DFT results

r²SCAN+rVV10 run on C₁₄H₁₂MnN₂O₄S (P-1) finished: electron density of states mass = 9.3 m_e, effective density of conduction states at 300 K = 7.1e+20 per cm³, distance to the next conduction band of its spin = 0.08 eV, hole density of states mass = 20 m_e, effective density of valence states at 300 K = 2.3e+21 per cm³, distance to the next valence band of its spin = 0.02 eV
DFT (r2SCAN) run on Ca₂NiPtSn₄ (Amm2) finished: bulk modulus = 68 GPa
DFT (r2SCAN) run on Ag₂Ga₁₃ (R-3m) finished: plasma frequency = 5.33 eV, rms Fermi velocity = 8.07 ×10⁵ m/s, resistivity times mean free path = 14.9 ×10⁻¹⁶ Ω m², lowest plasma frequency = 4.13 eV, highest plasma frequency = 5.84 eV, resistivity times mean free path along best axis = 12.7 ×10⁻¹⁶ Ω m²
DFT (r2SCAN) run on MoRh₃Zn₂ (P4/mmm) finished: plasma frequency = 5.94 eV, rms Fermi velocity = 5.53 ×10⁵ m/s, resistivity times mean free path = 8.39 ×10⁻¹⁶ Ω m², lowest plasma frequency = 4.62 eV, highest plasma frequency = 6.50 eV, resistivity times mean free path along best axis = 6.97 ×10⁻¹⁶ Ω m²
DFT (r2SCAN) run on CaCu₂Al (P6₃/mmc) finished: volume = 19.2 Å³ per atom
DFT (r2SCAN) run on Pt₆AgIn₈ (R-3) finished: width of hyperbolic range = 0.00 eV, mean interband ε2 from 800 to 2500 nm = 21
r²SCAN+U run on Mn₂VO₅ (C2/c) finished: elastic constant (C11) = 239 GPa, elastic constant (C12) = 105 GPa, elastic constant (C13) = 71.4 GPa, elastic constant (C22) = 178 GPa, elastic constant (C23) = 64.7 GPa, elastic constant (C33) = 150 GPa
DFT (r2SCAN) run on Sc₆Bi₂As (P-62m) finished: largest spin moment within a sphere = 0.33 μB
DFT (r2SCAN) run on Fe₂AuAl (I4/mmm) finished: unscreened plasma energy of free electrons = 5.71 eV, least unscreened plasma energy over polarisations = 5.63 eV, lowest plasmon = 16.08 eV, plasmonic quality −ε1/ε2 at 633 nm = 0.43, sunlight absorbed by an opaque piece = 38 %, daylight through a 10 nm film = 29 %
DFT (r2SCAN) run on V₅In (Cmmm) finished: mean Bader charge (V) = 0.16 e, mean Bader charge (In) = -0.81 e
DFT (r2SCAN) run on CuMnPu₂O₈ (Cmmm) finished: site moments (Cu) = -0.68 μB, site moments (Mn) = 3.05 μB, site moments (Pu) = 2.56 μB
r²SCAN+rVV10 run on Na₂CaNpSe₄ (P2/m) finished: volume = 25.7 Å³ per atom